DFT results

- ordered Ta0.5Nb0.5P [Imm2, #44], Imm2 chemical order, 50% hetero-pairs: GGA-PBEsol relative energy taking the Imm2 atomic ordering with 33% unlike-species pairs as zero -0.581 meV/atom